r2SCAN meta-GGA gives Ca2Ta2O7 (calcium tantalum oxide) in P-1 a lowest optical phonon frequency at Γ (imaginary shown as negative) of 64.21 cm^-1, an orientationally averaged electronic relative permittivity εr,∞ of 3.319 and a static refractive index n(0) averaged over directions of 1.822. HSE06 hybrid DFT predicts that SrPb4 in I4/mmm has a lowest optical phonon frequency at Γ (imaginary shown as negative) of 32.96 cm^-1. EAM (force field) gives the Mg-Pd-Au compound MgPd3Au2 in P-3m1 (using the MgPd3Cu2 cell parameters) a lowest optical phonon frequency at Γ (imaginary shown as negative) of 66.18 cm^-1. GFN1-xTB (tight binding) gives wurtzite SiGe in P63mc (+3.6% shear strain between [11-20] and [0001]) a lowest optical phonon frequency at Γ (imaginary shown as negative) of 62.32 cm^-1. WC predicts that KAgTe (potassium silver telluride) in P63/mmc has a lowest optical phonon frequency at Γ (imaginary shown as negative) of 36.68 cm^-1. DFT (PBEsol) gives ScAlN2 in R3m (+3% uniaxial strain along [0001]) a lowest optical phonon frequency at Γ (imaginary shown as negative) of 156.5 cm^-1, an average κL at 300 K of 74.21 W/(m K), a basal-plane (⊥ c) lattice thermal conductivity at T = 300 K of 88.78 W/(m K), a c-axis lattice thermal conductivity at 300 K of 45.07 W/(m K) and a mean phonon thermal conductivity κph at 300 K, excluding phonon-isotope scattering of 74.26 W/(m K). r2SCAN meta-GGA predicts that MgZnTe2 in P-4m2 (-0.75% biaxial strain in the (001) plane) has a lowest optical phonon frequency at Γ (imaginary shown as negative) of 44.14 cm^-1, an orientationally averaged electronic relative permittivity εr,∞ of 6.236, a static refractive index n(0) averaged over directions of 2.497 and a birefringence (ne − no) of -0.037. r2SCAN meta-GGA gives the Ti-Ni-Al compound TiNi3Al2 in P4/mmm a lowest optical phonon frequency at Γ (imaginary shown as negative) of 125.5 cm^-1.